First-principles data

## tetragonal NbMo7(201) in P4/mmm
r2SCAN meta-GGA results
surface energy γ: 3.22 J m⁻²

## Ba10CuB5N12 in P42/mnm, (211) surface
r2SCAN meta-GGA results
remark: perhaps lowered by a distortion
surface energy γ: 0.65 J m⁻²

## monoclinic Ba3CuAg in C2/m
r2SCAN+rVV10 results
density: 4.73 g/cm³
atomisation energy per atom: 2.86 eV atom⁻¹

## hydroxylherderite (CaBe(PO4)(OH))
HSE06 hybrid DFT results
calculated VBM–CBM gap: 7.65 eV